{"formula": "Ti2V8GeSi5", "sg": "P1", "case": "neutral H interstitial, 32-atom cell, from the pure elements", "xc": "r²SCAN+SOC", "remark": "doubtful: it includes the strain energy of another functional's geometry", "E_form [eV]": -0.27}
{"formula": "TaW₄Mo₄", "sg": "No. 139", "xc": "DFT (r2SCAN)", "a-axis lattice constant [Å]": 9.522, "c lattice constant [Å]": 3.172, "ρ_calc [g/cm³]": 15.01, "average distance from each atom to its closest neighbor [Å]": 2.727, "shortest nearest-neighbor distance [Å]": 2.700}
{"formula": "P2WO8", "sg": "P-1", "case": "H substituting for O (site 4 of 6), 1 in 32", "xc": "HSEsol", "remark": "doubtful: a hybrid seldom loses a moment, so this one has probably kept a false state from its start", "calculated widest DOS gap near the Fermi level E_F [eV]": 3.307, "calculated HOMO-LUMO energy gap ΔE_HL [eV]": 0.000, "net spin magnetization integrated over the cell [μB]": 0.000, "maximum spin magnetic moment on a single atom [μB]": 0.132}
{"formula": "Ga₄NP₂As", "sg": "No. 6", "xc": "hybrid DFT (HSE06)", "calculated HOMO-LUMO energy gap ΔE_HL [eV]": 0.045}
{"formula": "Ca₃Mg₂Ag", "sg": "No. 12", "case": "neutral Ag antisite on the Mg site (next to 4 Ag, 8 Ca and 2 Mg), 36-atom cell", "xc": "DFT (r2SCAN)", "N(E) within ~0.4 eV of E_F [states/eV per atom]": 0.733}
{"formula": "Zr2NbPd", "sg": "P4/mmm", "case": "(110) surface, 9.5 Å film", "xc": "DFT (r2SCAN)", "surface energy [J m⁻²]": 1.88}
{"formula": "SnSi₃", "sg": "No. 156", "xc": "TM", "N(E) within ~0.4 eV of E_F [states/eV per atom]": 0.123}
{"formula": "Ni₅Ge₃", "sg": "No. 193", "case": "neutral Ni vacancy (8-fold site), 32-atom cell", "xc": "MS-B86bl", "N(E) within ~0.4 eV of E_F [states/eV per atom]": 0.410}
{"formula": "InSbGeTe₄", "case": "Zn atom occupying an In lattice site in a sheet, 1 in 4", "xc": "DFT (PBEsol)", "calculated widest DOS gap near the Fermi level E_F [eV]": 0.331, "calculated HOMO-LUMO energy gap ΔE_HL [eV]": 0.000}
{"formula": "La₄Sb₃Bi", "sg": "No. 139", "xc": "hybrid DFT (HSE06)", "remark": "doubtful: it includes the strain energy of another functional's geometry", "enthalpy of formation [eV per atom]": -1.47}
{"formula": "Ta₆W₅Mo", "sg": "No. 71", "case": "(010) surface plane, 20.4 Å film", "xc": "HISS", "E_vac − E_F [eV]": 5.09}
{"formula": "Y₃CuSiS₇", "sg": "No. 173", "case": "As atom occupying a S lattice site (site 2 of 3), 1 in 14", "xc": "MACE-MPA-0+D3(BJ) (machine-learned potential)", "ΔE_sub [eV]": 2.48}